[r2SCAN+rVV10] amorphous In88Si6Zn6 oxide (remark: a learned potential made the glass; this method failed its lab check; its conductivities tend to be low): harmonic Allen-Feldman heat conductivity at 300 K = 0.760 W/mK, thermal diffusivity (300 K) = 0.309 mm²/s
[r2SCAN+rVV10] amorphous Hf₁₈.₃Zr₉.₇Si₅.₃O₆₆.₇ (remark: a learned potential made the glass; this method failed its lab check; its conductivities tend to be low): harmonic Allen-Feldman heat conductivity at 300 K = 0.829 W/mK, thermal diffusivity (300 K) = 0.340 mm²/s
[r2SCAN+rVV10] amorphous Hf₂₆.₄Y₇.₅Zr₅.₅O₃₂.₂N₂₈.₅ (remark: a learned potential made the glass; this method failed its lab check; its conductivities tend to be low): harmonic Allen-Feldman heat conductivity at 300 K = 0.809 W/mK, thermal diffusivity (300 K) = 0.342 mm²/s
[r2SCAN+rVV10] amorphous germanium-antimony-selenium (15 at.% Ge, 54 at.% Sb and 31 at.% Se) (remark: a learned potential made the glass; this method failed its lab check; its conductivities tend to be low): harmonic Allen-Feldman heat conductivity at 300 K = 0.161 W/mK, thermal diffusivity (300 K) = 0.121 mm²/s
[r2SCAN+rVV10] amorphous Hf50Ba24Si18Zr8 oxynitride with 22% N (remark: a learned potential made the glass; this method failed its lab check; its conductivities tend to be low): harmonic Allen-Feldman heat conductivity at 300 K = 0.571 W/mK, thermal diffusivity (300 K) = 0.273 mm²/s
[r2SCAN+rVV10] amorphous germanium-tellurium-selenium (5 at.% Ge, 55 at.% Te and 40 at.% Se) (remark: a learned potential made the glass; this method failed its lab check; its conductivities tend to be low): harmonic Allen-Feldman heat conductivity at 300 K = 0.132 W/mK, thermal diffusivity (300 K) = 0.110 mm²/s
[r2SCAN+rVV10] amorphous Al₂₁.₆Si₁₃.₆Ca₂.₆O₆₂.₂ (remark: a learned potential made the glass; this method failed its lab check; its conductivities tend to be low): harmonic Allen-Feldman heat conductivity at 300 K = 1.05 W/mK, thermal diffusivity (300 K) = 0.510 mm²/s
[r2SCAN+rVV10] amorphous Ta₁₈.₂Hf₁₂.₁O₆₉.₇ (remark: a learned potential made the glass; this method failed its lab check; its conductivities tend to be low): harmonic Allen-Feldman heat conductivity at 300 K = 0.741 W/mK, thermal diffusivity (300 K) = 0.314 mm²/s
[r2SCAN+rVV10] amorphous Al₂₃Ti₁₄.₁O₆₂.₈ (remark: a learned potential made the glass; this method failed its lab check; its conductivities tend to be low): harmonic Allen-Feldman heat conductivity at 300 K = 1.42 W/mK, thermal diffusivity (300 K) = 0.542 mm²/s
[r2SCAN+rVV10] amorphous arsenic-antimony-tellurium-sulfur (5 at.% As, 25 at.% Sb, 45 at.% Te and 25 at.% S) (remark: a learned potential made the glass; this method failed its lab check; its conductivities tend to be low): harmonic Allen-Feldman heat conductivity at 300 K = 0.153 W/mK, thermal diffusivity (300 K) = 0.123 mm²/s
[r2SCAN+rVV10] amorphous tin-germanium-tellurium-selenium (13 at.% Sn, 37 at.% Ge, 29 at.% Te and 21 at.% Se) (remark: a learned potential made the glass; this method failed its lab check; its conductivities tend to be low): harmonic Allen-Feldman heat conductivity at 300 K = 0.172 W/mK, thermal diffusivity (300 K) = 0.126 mm²/s
[r2SCAN+rVV10] amorphous germanium-silicon-antimony-selenium (29 at.% Ge, 13 at.% Si, 19 at.% Sb and 39 at.% Se) (remark: a learned potential made the glass; this method failed its lab check; its conductivities tend to be low): harmonic Allen-Feldman heat conductivity at 300 K = 0.165 W/mK, thermal diffusivity (300 K) = 0.121 mm²/s
[r2SCAN+rVV10] amorphous Zn₂₄.₇Ge₉.₄In₆Sn₂.₆O₅₇.₄ (remark: a learned potential made the glass; this method failed its lab check; its conductivities tend to be low): harmonic Allen-Feldman heat conductivity at 300 K = 0.719 W/mK, thermal diffusivity (300 K) = 0.282 mm²/s
[r2SCAN+rVV10] amorphous Si₂₃.₆La₄.₄Zr₃.₄P₂.₄O₆₆.₃ (remark: a learned potential made the glass; this method failed its lab check; its conductivities tend to be low): harmonic Allen-Feldman heat conductivity at 300 K = 0.673 W/mK, thermal diffusivity (300 K) = 0.369 mm²/s
[r2SCAN+rVV10] amorphous Si₂₇.₉Zr₄La₁.₇O₆₆.₄ (remark: a learned potential made the glass; this method failed its lab check; its conductivities tend to be low): harmonic Allen-Feldman heat conductivity at 300 K = 0.790 W/mK, thermal diffusivity (300 K) = 0.453 mm²/s
[r2SCAN+rVV10] amorphous Si:H (72 at.% Si and 28 at.% H, mass density 2.260 g cm⁻³) (remark: a learned potential made the glass; this method failed its lab check; its conductivities tend to be low): harmonic Allen-Feldman heat conductivity at 300 K = 0.610 W/mK, thermal diffusivity (300 K) = 0.330 mm²/s